First-principles data

r2SCAN+rVV10 predicts that MnSrP in P4/nmm, no. 129 has a closest Mn–P contact distance of 2.43 angstrom and a closest Sr–P contact distance of 3.17 angstrom.

r2SCAN+rVV10 predicts that Sr4Ba2Sb3F2 in I4/mmm, no. 139 has a second-order elastic constant C11 of 68.4 GPa, a second-order elastic constant C12 of 28.0 GPa, a second-order elastic constant C13 of 20.1 GPa, a second-order elastic constant C33 of 84.2 GPa, a second-order elastic constant C44 of 18.7 GPa and a second-order elastic constant C66 of 30.0 GPa.

r2SCAN gives SrGeO2S in Cmcm a second-order elastic constant C44 of 35.9 GPa, a second-order elastic constant C55 of 9.8 GPa and a second-order elastic constant C66 of 21.1 GPa.

r2SCAN predicts that GaIrCrTi in F-43m, no. 216 has a computed band gap including spin-orbit coupling of 0.00 eV.

r2SCAN+rVV10 gives Sb2O2BrCl in P4mm a closest Sb–O contact distance of 2.25 angstrom, a closest Sb–Cl contact distance of 2.99 angstrom and a closest Sb–Br contact distance of 3.09 angstrom.

r2SCAN gives Au13Cu3 in Amm2, no. 38 a 3d-projected electron count per Cu site in the occupied bands of 9.8, a normalized first moment of the occupied Cu 3d projected density of states about EF of -2.31 eV, a 5d-projected electron count per Au site in the occupied bands of 9.8 and a normalized first moment of the occupied Au 5d projected density of states about EF of -4.47 eV.

r2SCAN gives SrTiRh in P4/nmm a closest Ti–Rh contact distance of 2.51 angstrom and a closest Sr–Rh contact distance of 3.37 angstrom.

HSE06 gives Tl(NH3)2F in C2/c a computed band gap Eg of 4.15 eV.

r2SCAN gives Al4PdIrBa2 in Amm2, no. 38 a 5p-projected electron count per Ba site in the occupied bands of 6.0, a normalized first moment of the occupied Ba 5p projected density of states about EF of -13.89 eV, a 5d-projected electron count per Ir site in the occupied bands of 8.3, a normalized first moment of the occupied Ir 5d projected density of states about EF of -2.76 eV, a 4d-projected electron count per Pd site in the occupied bands of 9.4 and a normalized first moment of the occupied Pd 4d projected density of states about EF of -3.75 eV.

HSE06 predicts that CeCaNaCl6 in P-31c, no. 163 has a computed direct band gap of 4.85 eV.

r2SCAN+rVV10 predicts that lead selenide in P6_3/mmc, no. 194 has a computed band gap Eg of 1.43 eV. In experiments on PbSe (Fm-3m), the band gap is 0.27 eV (approximate).

r2SCAN+rVV10 predicts that the 189Os Mössbauer spectrum of SrLa6OsI12 in R-3 has an Os IS (vs. 189Ir source) of -3.08 mm/s.

r2SCAN gives Zr2ZnP in Amm2 a mean Bader basin volume V_Bader of Zr of 15.7 Å3, a mean Bader basin volume V_Bader of Zn of 17.5 Å3 and a mean Bader basin volume V_Bader of P of 21.5 Å3.

r2SCAN gives PuUN2 in R-3m, no. 166 a computed band gap including spin-orbit coupling of 0.00 eV.

r2SCAN+U predicts that VCrMgO4 in Imma, no. 74 has an electron mass parallel to the b-axis of 5.2 m_e, an electron effective mass along the c axis of 5.5 m_e and an electron effective mass along a of 6.1 m_e.

r2SCAN predicts that InMg3 in Pmmm, no. 47 has an unscreened plasma energy of the conduction electrons of 7.79 eV, a minimum principal-axis bare plasma energy ħω_p,min of 7.32 eV, a lowest plasmon energy of 11.27 eV, a negative of the ratio of the real to the imaginary part of the permittivity at 633 nm of 1.8, a solar absorptivity of the opaque material of 14 % and a luminous transmittance of a 10 nm thick film of 17 %.

r2SCAN+rVV10 predicts that Sn2ScCuSe5 in Cmc2_1, no. 36 has a closest Cu–Se contact distance of 2.35 angstrom, a closest Sc–Se contact distance of 2.66 angstrom and a closest Sn–Se contact distance of 2.71 angstrom.

r2SCAN gives ZrMgAs2 in R-3m, no. 166 a N_4d(EF) of Zr in states/(eV·Zr atom) of 0.30, a N_4s(EF) of As in states/(eV·As atom) of 0.002 and a N_4p(EF) of As in states/(eV·As atom) of 0.16.

r2SCAN predicts that HfZr4Cu in P4/mmm has a 5d-projected electron count per Hf site in the occupied bands of 3.0, a normalized first moment of the occupied Hf 5d projected density of states about EF of -1.50 eV, a 4d-projected electron count per Zr site in the occupied bands of 3.1, a normalized first moment of the occupied Zr 4d projected density of states about EF of -1.55 eV, a 3d-projected electron count per Cu site in the occupied bands of 9.6 and a normalized first moment of the occupied Cu 3d projected density of states about EF of -3.53 eV.

HSE06 predicts that SrPuO2(SeO3)2 in P-1 has a computed direct band gap of 2.62 eV.

r2SCAN gives Al3Y2 in Fdd2, no. 43 a net magnetization of 0.04 Bohr magnetons per atom.

r2SCAN predicts that PtCa2Ge3 in P6/mmm, no. 191 has a second-order elastic constant C11 of 190 GPa, a second-order elastic constant C12 of 69.3 GPa, a second-order elastic constant C13 of 21.9 GPa, a second-order elastic constant C33 of 90.2 GPa and a second-order elastic constant C44 of 31.2 GPa.

r2SCAN predicts that CaAlGeF in P4/nmm has an n-type DOS effective mass of 0.49 m_e, a CB effective density of states at room temperature of 8.7e+18 per cm³, a splitting between the lowest and second-lowest conduction bands of 0.06 eV, an effective mass (holes) of 0.33 m_e, a density-of-states mass md* for holes of 4.7 m_e and a valence band effective density of states Nv at room temperature of 2.6e+20 per cm³.

r2SCAN predicts that Ir3NiLa2Ge4 in P-4m2, no. 115 has a d ln μ/d ln V of the magnetic moment μ of 1.75 and a bulk modulus B of 148 GPa.